Simulation summary

## β-gallium oxide, C-Be pair (C(O)–Be(Ga)), charge +3, at a 6-fold site of Ga and a 4-fold site of O, C1 but nearly Cs symmetry, local vibrational mode: the 3rd highest of 3, mainly a stretch of O-Be
r2SCAN results
mode kinetic energy fraction on the defect Be: 0.63
fractional contribution to the kinetic energy of the mode from one oxygen atom located 1.56 Å from the defect beryllium: 0.28

## bare Si0.5Ge0.5(100)-p(2×2) with asymmetric dimers, one impact of a neutral 25 eV Ar atom, incident along the normal, aimed at a point 0.1 Å from the highest Si atom, on a line that passes 0.10 Å from Si 0.9 Å below the top and 1.97 Å from Ge 3.1 Å below the top, slab at 0 K, at the moment of the greatest force on the projectile
HSE06 on r²SCAN geometries results
remark: not checked against measurements; one trajectory, not a mean
potential energy with respect to the substrate at rest and the projectile at infinite separation: 12.56 eV

## 3C-silicon carbide (space group F-43m), Au incorporated on the C sublattice, charge +3, defect conc. 1E20 cm-3, w/o free-carrier scattering
HSE06 (partly with r²SCAN force constants) + T-matrix and Boltzmann transport results
remark: the same calculation in r2SCAN missed its lab check on dopants that give free carriers; the defect's scattering is probably a little low; from a small supercell, whose images affect the defect strongly
mean defect-induced phonon scattering rate at 2 THz: 150 ns⁻¹
mean defect-induced phonon scattering rate at 3 THz: 35 ns⁻¹
mean defect-induced phonon scattering rate at 4 THz: 19 ns⁻¹
mean defect-induced phonon scattering rate at 6 THz: 37 ns⁻¹
mean defect-induced phonon scattering rate at 8 THz: 120 ns⁻¹
mean defect-induced phonon scattering rate at 12 THz: 140 ns⁻¹

## amorphous SiO2 with 4.1 OH per nm², reaction OH* + EtSH → SEt* + H2O (EtSH = ethanethiol), 1.45 nm² cell, gas at 10 Pa
transition-state theory on HSE06-D3(BJ)//r²SCAN+rVV10 results
remark: r2SCAN+rVV10 missed its lab check on sticking probabilities; one patch of a glass that a learned potential made; the slab has a lower form
Arrhenius activation energy for reaction from the adsorbed state (250 °C): 1.81 eV
common logarithm of the forward reaction rate coefficient (per second, from the adsorbed state) at 250 °C: -6.0
base-10 logarithm of the reverse rate coefficient in s⁻¹ at 250 °C: 7.2
log10 of the reaction probability per impingement at T = 250 °C: -14.5

## AlCl2F(ads) → AlCl2(ads) + F(ads) on RhAl(110) with mixed Al/Rh termination
optB88-vdW//rev-vdW-DF2 results
remark: the same calculation in rev-vdW-DF2 missed its lab check
activation barrier relative to the adsorbed reactant: 0.72 eV
transition-state level on the energy profile, with the gas-phase reactant as zero: -1.35 eV

## 3C-gallium phosphide, interstitial Al (Al(i)) diffusion, path: the lowest for long-range travel, charge +3
PBEsol results
remark: not checked against measurements
lowest principal value of the migration dipole tensor, P_saddle − ⟨P_ground⟩ with the ground state averaged over its orientations (positive when it dilates the lattice): -0.9 eV
middle principal value of the elastic dipole difference between the transition state and the orientational average of the ground state, positive for expansion: 1.5 eV
largest principal value of the saddle-point elastic dipole tensor relative to the orientationally averaged ground-state dipole tensor (positive for lattice expansion): 1.5 eV

## adsorbate-free rutile-type TiO2(110), reaction Ti(HCOO)4* + 4 H* (on O) → Ti vacancy holding 4 H + Ti(HCOO)4(g) at a top Ti atom (originally bonded to 5 O), 1.15 nm^2 surface supercell
HSE06-D3(BJ)//r²SCAN+rVV10 results
remark: not checked against measurements; a state may be metastable; sensitive to the slab's thickness
E_des of the etch product: 3.76 eV

## amorphous SiOCN with 11% H (modelled as Si40O40N18C10H14), reaction Si-N + H2O → Si-OH + H-N of one molecule with one Si-N bond, at one 1.73 Å bond picked for a low transition state, with the attacked Si bonded to 2 O, 1 N and 1 C, and the leaving N to 3 Si at angles of 107° and 135° to the bond
r²SCAN on r²SCAN+rVV10 geometries results
remark: barely checked against measurements; the glass is a bond-switching model; probably about 0.2 eV too low, to judge by coupled cluster on molecules; the attacked bond doesn't fully break
ΔE‡ (relative to the separated gas molecule and glass): 0.61 eV
activation energy Ea from the lowest-energy pre-reaction state at the bond: 0.95 eV

## tungsten substituted for one titanium atom lying 1.3 Å beneath the aluminum-terminated (110) surface of gamma TiAl, indexed on the four-atom unit cell
rev-vdW-DF2 results
perpendicular height of tungsten measured from the outermost atoms of the clean surface: -1.41 Å
off-centre displacement of the tungsten atom: 0.09 Å
nearest-neighbor W–Ti distance: 2.72 Å
nearest-neighbor W–Al distance: 2.76 Å
QTAIM charge of W: -2.10 e
maximum host-atom displacement Δr_max: 0.08 Å

## TiSi2(131) surface step SiHBr(ad) → SiH(ad) + Br(ad) (Strukturbericht C54, Si/Ti-terminated, cell edges a < b < c)
optB88-vdW//rev-vdW-DF2 results
remark: not checked against measurements
ΔrE for separately adsorbed species: -0.68 eV

## hexafluorobutadiene adsorbed on Mo(110), with half a layer of O in threefold hollows (2×1), coverage 0.89 per nm², intact
rev-vdW-DF2 results
remark: not checked against measurements; a bond of the surface opens
energy of adsorption, negative when adsorption is favorable: -0.84 eV

## one Mn atom on free-standing monolayer 1H-WSe2 with two neighbouring Se vacancies in the upper face, where it lands from below
r²SCAN+rVV10 results
atoms-in-molecules (AIM) charge on Mn: 0.72 e
m_Hirshfeld(Mn): 5.38 μ_B
net magnetic moment (spin): 7 μ_B
minimum Mn–Se distance: 2.62 Å